{"compound": "Mn₈Os₂SiGe", "space_group": "C2/m, monoclinic", "method": "DFT-PBEsol", "remark": "doubtful: it relaxed to a cell whose proportions differ from the given one's by over 8%", "K0 [GPa]": 197}
{"compound": "LaAuSn", "space_group": "F4̄3m, cubic", "system": "(110) surface, 12.2 Å film", "method": "DFT (LDA)", "remark": "doubtful: it includes the strain energy of another functional's geometry", "surface formation energy [J m⁻²]": 1.26}
{"compound": "La₃ScO₆", "space_group": "R3̄, rhombohedral", "method": "DD-RSH-CAM", "calculated largest energy gap near the Fermi level [eV]": 6.931, "calculated HOMO-LUMO energy gap ΔEHL [eV]": 6.931}
{"compound": "TaNbV₂O₆", "space_group": "R3, rhombohedral", "method": "DFT (r2SCAN)", "length of lattice vector a [Å]": 5.135, "length of lattice vector c [Å]": 14.57}
{"compound": "CaMgAuAl", "space_group": "C2/m, monoclinic", "method": "MACE-MPA-0 (machine-learned potential)", "arithmetic mean of the Voigt and Reuss shear moduli [GPa]": 27.90, "polycrystalline Young's modulus (Hill) [GPa]": 70.99, "Poisson's ratio νH in the Hill approximation": 0.272, "polycrystalline longitudinal sound velocity [km/s]": 4.063, "transverse wave speed cT in a polycrystalline solid [km/s]": 2.273, "elastic Debye temperature θD [K]": 268.1}
{"compound": "RhSi₃As₂", "space_group": "P1, triclinic", "system": "substitutional Ru on the Rh site (RuRh) (site 1 of 2), 1 in 6", "method": "DFT (r2SCAN)", "substitutional energy [eV]": 1.15}
{"compound": "inverse Heusler Mn₂FeAl", "system": "(110) surface, 4.0 Å film", "method": "PBEsol+DMFT", "largest lasting magnetic moment of any d shell in the paramagnetic regime [Bohr magnetons]": 2.825, "max. instantaneous d moment [Bohr magnetons]": 3.178}
{"compound": "Cd₂Sn₂P₃As", "space_group": "C2, monoclinic", "method": "DFT-PBEsol", "arithmetic mean of the Voigt and Reuss shear moduli [GPa]": 28.50, "polycrystalline Young's modulus (Hill) [GPa]": 74.14, "highest zone-center phonon frequency of the computed cell [1/cm]": 330.7, "Poisson's ratio νH in the Hill approximation": 0.301, "polycrystalline longitudinal sound velocity [km/s]": 4.441, "transverse wave speed cT in a polycrystalline solid [km/s]": 2.371}